r2SCAN+U gives LiMg2MnO4 (space group C2/c) a volume of 9.1 Å³/atom.

GGA-PBE predicts that orthorhombic Rb2KNaO2 (space group Ibam) has a density of 3.39 g/cm³, an energy above competing phases of 22 meV/atom and a cohesive energy of 2.60 eV/atom.